Computed values

r2SCAN+rVV10 run on single Mn atom adsorbed at an A-type, square-microfaceted step of Pt(111) (remark: this method missed its lab check on barriers; the slab's magnetism may be an artefact) finished: terrace hopping barrier, upper terrace = 0.162 eV, E_d for hopping along the lower side of the step edge = 0.548 eV, hopping barrier for interlayer transport down the step, measured from the upper-edge site = 0.371 eV, step-edge (Ehrlich–Schwoebel) barrier for interlayer hopping, descent saddle minus terrace saddle = 0.266 eV, step-down diffusion barrier via atomic exchange, relative to the upper-edge site = 0.483 eV, Ehrlich–Schwoebel barrier for exchange (step-descent saddle energy minus terrace saddle energy) = 0.378 eV